DFT results

Crystal	Theory	Remark	E_b of the adatom relative to the free atom (negative = bound) [eV]
In/Cu(100) (single adatom)	r²SCAN+rVV10	this method missed its lab check on metal adatoms	-3.124
Re/Pd(111) (single adatom)	RPBE	the same calculation in r2SCAN+rVV10 missed its lab check on metal adatoms; functionals disagree on its spin; the slab's magnetism may be an artefact	-3.531
one Ag adatom on the Al(111) surface biaxially compressed by 3%	RPBE	the same calculation in r2SCAN+rVV10 missed its lab check on metal adatoms	-1.629
H/W(211) (single adatom)	r²SCAN+rVV10	not checked against measurements; the program warned about an electronic state; the slab's magnetism may be an artefact	-3.497